cubic Cs₂KMoCl₆ (space group Fm-3m) was studied in MACE-MPA-0 (machine-learned potential), where its atomic volume equals 34 Å³ per atom.